DFT results

According to DD-RSH-CAM with spin-orbit coupling, LiCdBO3 (P-1) has a theoretical excess of the least direct gap over the band gap by DD-RSH-CAM of 0.00 eV.
At the DFT-r2SCAN level, Na at an interstitial site in SiO2 (C2/m) shows a binding energy of one added Na atom of -0.92 eV, a voltage for one added Na atom of -0.92 V, a volume that one added Na atom takes up of -24.3 Å³ and a change of the cell's net moment with one Na atom added of 1 μB.
At the band alignment in G0W0 (on r²SCAN's bands) level, the (110) surface of ordered Mg0.25Zn0.75Se (I-42m) shows an ionisation energy by G0W0 of 7.14 eV and an electron affinity by G0W0 of 3.95 eV.
According to DFT-r2SCAN, Ra3Sn2O7 (I4/mmm) has a net moment of 0.00 μB/atom.